Computed values

The band of the symmetric Si-Cl stretch of Cl bonded to Si (mixed with the skeletal bend at Si bonded to C, two Cl and O; one mode per cell) at the reacting site before the step O-H* + O-Si(nPr)Cl2* → (O)2Si(nPr)Cl* + HCl (earlier: Si(nPr)Cl3 binds at O-H and loses Cl as HCl) on amorphous SiO2 with a surface OH density of 4.1 nm⁻² (simulation cell of 1.5 nm²) was studied in rev-vdW-DF2 (remark: such values missed their lab check in r2SCAN+rVV10; one small patch, and a learned potential made the glass; less sure, as it couples to atoms that were held), where its harmonic normal-mode frequency equals 489 1/cm.